HSE06 run on Be₂(NH₃)B₂N₂F₄ (space group P1, triclinic), carriers: holes (remark: or more) finished: hole mass in HSE06, in the heaviest direction = 50 mₑ